Calculated properties

La₂SrGeN (P4/mmm, tetragonal) | r2SCAN+rVV10 | electric field gradient Vzz at N 1.89 ×10²¹ V/m² | asymmetry parameter η of the N EFG tensor 0.00 | magnitude of the N quadrupole coupling constant 0.934 MHz | maximum nitrogen nuclear quadrupole resonance (NQR) frequency 0.701 MHz
Ta2Pd4Pt (C2/m) | r²SCAN | mean interband ε″ (800–2500 nm) 25